Simulation summary

DFT-HSE06 run on 2H-WSe2, Ta_{W}-V_{W} complex (remark: another spin is within 0.1 eV) finished: total magnetization for charge state q = 0 = 3 μB, total magnetization for charge state q = -1 = 2 μB, total magnetization for charge state q = -2 = 3 μB
DFT-HSE06 run on hexagonal La2O3, Ge_{La}-O_{i} complex finished: E_bind (isolated defects minus complex) for (Ge_{La}-O_{i})[+2] formed from Ge_{La}[+1] + O_{i}[+1] = 0.30 eV, E_bind (isolated defects minus complex) for (Ge_{La}-O_{i})[+1] formed from Ge_{La}[+1] + O_{i}[0] = -0.05 eV, E_bind (isolated defects minus complex) for (Ge_{La}-O_{i})[−1] formed from Ge_{La}[+1] + O_{i}[−2] = 1.18 eV
DFT-r2SCAN run on hexagonal Ni2Ta9S6 (nickel tantalum sulfide) (P-62m), dilute Cu impurity (remark: it replaces Ni; with a chemical potential of -0.58 eV for the replaced atom) finished: dissolution energy from the elemental solute = 0.18 eV
r²SCAN with HSE06 band edges run on cubic AlN (aluminum nitride) (F-43m), point defect Al_{N} (remark: further charges may be stable) finished: number of unpaired electrons per defect of charge +4 = 0.00, number of unpaired electrons per defect of charge +3 = 1, number of unpaired electrons per defect of charge +2 = 2, number of unpaired electrons per defect of charge +1 = 1, number of unpaired electrons per defect of charge 0 = 0.00, number of unpaired electrons per defect of charge -1 = 1
DFT-HSE06 run on Na3Mn2SbO6 (C2/m), (010) surface, ending in NaMn over 2 O, from the bulk band edges finished: electron affinity = 1.7 eV
PBE0 run on corundum (Al2O3), Cl_{O}-Zn_{Al} complex (remark: at or just beyond a band edge in HSE06) finished: (−2/0) charge transition level above the VBM = 8.49 eV, (−2/0) charge transition level below the CBM = 0.36 eV
r²SCAN+U run on trigonal Ba3MnSn2O9 (barium manganese tin oxide) (P-3m1), (0001) facet, half a plane of Mn termination above BaO3 finished: E_surf = 1.6 J/m²
DFT-r2SCAN run on monoclinic Cu3V2O9(O2) (C2/m), (001) facet, half a plane of O termination above O, 3 Cu, O, O, 2 O, V and O, from the bulk band edges finished: ionization energy = 6.4 eV